Simulation summary

- NiCo<sub>3</sub>Zr<sub>2</sub> in #166: r2SCAN DOS at E<sub>F</sub> 0.86 per eV per atom
- La<sub>6</sub>P<sub>2</sub>NSe<sub>3</sub> in #12: r2SCAN+rVV10 DOS at E<sub>F</sub> 0.40 per eV per atom
- PdCo<sub>2</sub>Ti<sub>3</sub> in #123: r2SCAN DOS at E<sub>F</sub> 0.71 per eV per atom
- Nb8V in I4/mmm: r2SCAN DOS at E<sub>F</sub> 1.23 per eV per atom
- Sn<sub>2</sub>Pd<sub>3</sub>Ca in #62: r2SCAN DOS at E<sub>F</sub> 0.41 per eV per atom
- Zn<sub>5</sub>Ni<sub>6</sub>V in #65: r2SCAN DOS at E<sub>F</sub> 0.57 per eV per atom
- Nb<sub>3</sub>CS<sub>3</sub> in #11: r2SCAN DOS at E<sub>F</sub> 0.30 per eV per atom
- Y<sub>3</sub>La<sub>4</sub>SrTe<sub>8</sub> in #166: r2SCAN+rVV10 DOS at E<sub>F</sub> 0.59 per eV per atom
- ordered Ba<sub>0.75</sub>Ca<sub>0.25</sub>Al<sub>2</sub> in #160: r2SCAN DOS at E<sub>F</sub> 0.50 per eV per atom
- TaHf<sub>5</sub>Si<sub>4</sub> in #83: r2SCAN DOS at E<sub>F</sub> 0.52 per eV per atom
- Y2CoNiSn4 in Pm: r2SCAN DOS at E<sub>F</sub> 0.28 per eV per atom
- CrTiP in #189: r2SCAN DOS at E<sub>F</sub> 0.40 per eV per atom